Computed values

At the DFT (r2SCAN) level, La2Rh3Pt [No. 166] shows a ρλ along the worst axis of 17.0 ×10⁻¹⁶ Ω m². According to DFT (r2SCAN), PtTe [No. 63] has a ρλ along the worst axis of 51.4 ×10⁻¹⁶ Ω m². According to DFT (r2SCAN), HfZr2Ni3PdAs4 [No. 6] has a ρλ along the worst axis of 168 ×10⁻¹⁶ Ω m². According to DFT (r2SCAN), Mn2Pd3Sb [No. 164] has a ρλ along the worst axis of 21.3 ×10⁻¹⁶ Ω m² and a spin polarization P of the electric current of 29 %. According to DFT (r2SCAN), Ti2SnP [No. 160] has a ρλ along the worst axis of 29.0 ×10⁻¹⁶ Ω m². According to DFT (r2SCAN), La2Au4GaAl3 [No. 115] has a ρλ along the worst axis of 23.6 ×10⁻¹⁶ Ω m². According to DFT (r2SCAN), Rh2CuSb [No. 139] has a ρλ along the worst axis of 15.2 ×10⁻¹⁶ Ω m². According to DFT (r2SCAN), Mg3Ni2Ga3 [No. 63] has a ρλ along the worst axis of 19.5 ×10⁻¹⁶ Ω m². According to DFT (r2SCAN), Ca3NiZn2 [No. 62] has a ρλ along the worst axis of 30.5 ×10⁻¹⁶ Ω m². According to DFT (r2SCAN), CaPdPtGa2 [I-4m2] has a ρλ along the worst axis of 15.4 ×10⁻¹⁶ Ω m². According to DFT (r2SCAN), CeRu4B4 [I41/acd] has a ρλ along the worst axis of 96.7 ×10⁻¹⁶ Ω m². According to DFT (r2SCAN), RuSi [No. 71] has a ρλ along the worst axis of 48.7 ×10⁻¹⁶ Ω m².